Calculated properties

| formula | symmetry | case | method | remark | result |
|---|---|---|---|---|---|
| triclinic Hf4Mn2Fe3Co3 | P-1, triclinic | - | MACE-MPA-0 (machine-learned potential) | - | polycrystalline transverse sound velocity 2.399 km/s; θ_D from the mean sound velocity 331.5 K |
| cubic Nb2TaMo | Fm-3m, cubic | - | DFT-r2SCAN | - | cell volume per atom 17 Å^3/atom |
| trigonal K2NaAg3C6N6 | P-31m, trigonal | neutral N vacancy, supercell of 36 atoms | DFT-r2SCAN | - | avg. 1NN radial relaxation around the defect (+ outward, − inward) -0.261 Å; maximum host-atom displacement 0.275 Å |
| trigonal AgCu2 | P-3m1, trigonal | (11-20) slab, 5.4 Å thick | SG4 | - | surface energy 1.5 J m-2 |
| tetragonal HfZr2CN2 | I4/mmm, tetragonal | (110) slab, 11.4 Å thick | DFT-PBEsol | - | DOS within ~0.2 eV of E_F 0.268 states/eV per atom |
| orthorhombic Mn3Fe2Ge3 | Fmmm, orthorhombic | - | TM | doubtful: it includes the strain energy of another functional's geometry | alloy formation enthalpy from the Im-3m parent compounds Mn5Ge3 and Fe5Ge3 -21.69 meV atom⁻¹ |
| orthorhombic LaLu2NbO7 | Cmcm, orthorhombic | - | SevenNet-0 (machine-learned potential) | doubtful: the cell and its end members may not have kept one structure | alloy formation enthalpy from the Cmcm parent compounds La3NbO7 and Lu3NbO7 -40.79 meV atom⁻¹ |
| monazite-type CaSeO4 | P21/c | neutral Li interstitial, 24-atom cell | mTASK | - | net spin magnetization integrated over the cell 1 μB; maximum local spin moment 0.339 μB |
| tetragonal Ba2IrGaN | P4/mmm, tetragonal | Cs substitutional on Ba, 1 out of 12 | PET-MAD-S 1.6 (machine-learned potential) | - | substitution energy 1.8 eV |
| hexagonal Y2RuIn3 | P63/mmc, hexagonal | (10-10) slab, 15.0 Å thick | TASK | - | DOS within ~0.2 eV of E_F 0.550 states/eV per atom |
| tetragonal AgHg2GaSe4 | I-42m, tetragonal | Bi substitutional on Hg, 1 out of 8 | PET-MAD-S 1.6 (machine-learned potential) | - | substitution energy 0.6 eV |
| rhombohedral Pt2NiAg | R-3m, rhombohedral | (11-20) slab, 8.2 Å thick | DFT-PBEsol | - | DOS within ~0.2 eV of E_F 1.370 states/eV per atom; spin polarization near E_F -51.66 %; maximum local spin moment 0.918 μB |
| LiCd2GaTe4 | I-42m | - | DFT-r2SCAN | - | cell volume per atom 33 Å^3/atom |
| monoclinic Ti5Sn2 | C2/m, monoclinic | neutral Ti vacancy (site 3 of 3), supercell of 28 atoms | DFT-r2SCAN | - | avg. 1NN radial relaxation around the defect (+ outward, − inward) -0.028 Å; maximum host-atom displacement 0.115 Å |
| monoclinic Mg6Sn5Bi | C2/m, monoclinic | Ge substitutional on Sn (site 3 of 3), 1 out of 10 | DFT-r2SCAN | - | DOS within ~0.4 eV of E_F 0.379 states/eV per atom |
| orthorhombic Sc2TiO5 | Cmcm, orthorhombic | (001) slab, 10.0 Å thick | DFT-r2SCAN | - | surface energy 1.0 J m-2 |
| monoclinic Ni4ZnAl | C2/m, monoclinic | (100) slab, 3.8 Å thick | PBEsol+DMFT | - | calculated bandgap energy 0.0 eV |
| rhombohedral Cd2Zn3S2Se3 | R3m, rhombohedral | - | r2SCAN+D4 | - | ΔE_f -0.8 eV atom⁻¹ |
| FeIr4Zn | - | (110) film, about 8 Å thick | BEEF-vdW | not the ground state | DOS within ~0.2 eV of E_F 1.187 states/eV per atom; spin polarization near E_F 0.73 %; maximum local spin moment 2.698 μB |
| rhombohedral LaY4Al2 | R-3m, rhombohedral | (10-11) slab, 9.0 Å thick | HISS | doubtful: it includes the strain energy of another functional's geometry | surface energy 1.2 J m-2 |
| SnGe2 | I41/amd | In substituting for Sn, 1 in 10 | DFT-r2SCAN | - | lattice parameter a 4.215 Å; unit cell dimension c 18.09 Å; average distance from the impurity site to the 4 nearest atoms 2.613 Å; change in average atomic volume -0.074 % |
| tetragonal TiTaSn | I4/mmm, tetragonal | (001) slab, 21.9 Å thick | DFT-PBEsol | - | work function Φ 4.1 eV |
| BeHg3S4 | I-42m | (100) surface, 8.4 Å film | DFT-r2SCAN | - | IP 6.5 eV |
| hexagonal Mg2NiSi | P63/mmc, hexagonal | (11-20) slab, 10.2 Å thick | DFT-HSE06 | - | calculated bandgap energy 0.0 eV |